Simulation summary

Task: estimate the r2SCAN result for CoNi2Si6(100) (#12) (7.6 Å film).
Answer: E_vac − EF 4.98 eV

Q: What does HSE06 give for the (100) surface of MgLa2N2 (I4/mmm) (9.3 Å film)?
A: The E_vac − EF is 2.51 eV.

Task: estimate the HSE06 result for the (10-10) surface of MgAu4CuAl2 (R-3m) (5.1 Å film) (remark: doubtful: the cells may differ in a second way, such as a distortion that only some of them made, so their differences needn't come from the stated change).
Answer: E_vac − EF 4.44 eV

Task: estimate the r2SCAN+SOC result for Rh3W(100) (#59) (6.5 Å film).
Answer: E_vac − EF 5.14 eV

Task: estimate the optB88-vdW result for LaPRh(110) (#109) (7.2 Å film).
Answer: E_vac − EF 3.73 eV

Task: estimate the r2SCAN result for SbSc2Te(110) (#123) (8.7 Å film).
Answer: E_vac − EF 3.47 eV

Q: What does r2SCAN give for a (0001) slab of AuCo2Sc4 (about 14 Å thick (on the ordered crystal's own axes), with Ti for the outermost Sc) (remark: doubtful)?
A: The E_vac − EF is 3.15 eV.

Q: What does r2SCAN give for the (100) surface of Zr5Ni2 (C2/c) (7.6 Å film)?
A: The E_vac − EF is 2.91 eV.

Task: estimate the HSE06 result for the (101) surface of InGa2Sn (P4/nmm) (8.2 Å film).
Answer: E_vac − EF 3.95 eV

Q: What does PBEsol give for InNiSb(110) (#216) (8.7 Å film)?
A: The E_vac − EF is 4.42 eV.

Task: estimate the PBEsol result for AlCoRuTi(110) (#216) (10.4 Å film).
Answer: E_vac − EF 4.57 eV

Q: What does BLYP give for a (001) slab of GeNbSc (about 7 Å thick (on the ordered crystal's own axes), with Sb for the outermost Sc)?
A: The E_vac − EF is 3.53 eV.

Task: estimate the LDA result for the (11-20) surface of BaZrPd2Sb2 (P-3m1) (9.1 Å film).
Answer: E_vac − EF 3.81 eV

Q: What does vdW-DF-cx give for the (001) surface of Nb3N (Pnma) (8.1 Å film)?
A: The E_vac − EF is 3.74 eV.

Q: What does vdW-DF2 give for the (10-10) surface of Y3NiIn3Sn2 (P-62m) (13.0 Å film)?
A: The E_vac − EF is 3.28 eV.

Task: estimate the HSE06 result for AlLuPt(100) (#62) (10.0 Å film).
Answer: E_vac − EF 2.95 eV

Q: What does PBEsol give for GaYb(110) (#221) (10.0 Å film)?
A: The E_vac − EF is 3.15 eV.

Q: What does HISS give for BBe4(100) (#129) (6.7 Å film)?
A: The E_vac − EF is 4.75 eV.

Q: What does PBEsol give for the (100) surface of BaAuIn2Si (I4mm) (6.9 Å film)?
A: The E_vac − EF is 3.67 eV.

Measurements on BFe (Pnma) find a work function of 3.6 eV.
Task: estimate the PBEsol result for BFe(100) (#63) (7.1 Å film).
Answer: E_vac − EF 4.77 eV

Q: What does r2SCAN+SOC give for NbRu5Ti4(110) (#123) (4.3 Å film)?
A: The E_vac − EF is 4.42 eV.

Task: estimate the HSE06 result for MoZr5(110) (#123) (7.0 Å film).
Answer: E_vac − EF 4.12 eV

Task: estimate the r2SCAN result for a 2D sheet of Se6TaTiZr.
Answer: E_vac − EF 5.17 eV

Task: estimate the SCAN+rVV10 result for HgLaPd(10-10) (#189) (13.4 Å film).
Answer: E_vac − EF 3.17 eV

Task: estimate the vdW-DF3-opt1 result for AlCuNiZn(110) (#216) (6.1 Å film).
Answer: E_vac − EF 4.92 eV

Q: What does HISS give for the (100) surface of MoNi2Si2 (P4/mbm) (10.1 Å film)?
A: The E_vac − EF is 5.37 eV.

Q: What does AM05 give for D022-Ni3Ti(100) (3.5 Å film)?
A: The E_vac − EF is 3.76 eV.

Q: What does vdW-DF3-opt2 give for Ni2Si2Y3(100) (#71) (10.0 Å film)?
A: The E_vac − EF is 3.85 eV.

Q: What does HSE06 give for the (110) surface of Y5Ag (P4/mmm) (10.0 Å film)?
A: The E_vac − EF is 2.78 eV.

Measurements on Cr (Im-3m) find a work function of 4.4 eV (Richardson-Dushman fit, thermionic emission).
Q: What does PBEsol give for Cr(311) (#229) (6.4 Å film)?
A: The E_vac − EF is 4.28 eV.

Q: What does r2SCAN give for a (110) slab of Ir4Mg (about 13 Å thick ({210} on the underlying cubic axes))?
A: The E_vac − EF is 5.09 eV.

Task: estimate the SG4 result for C3N2Zr6(110) (#12) (14.1 Å film).
Answer: E_vac − EF 2.71 eV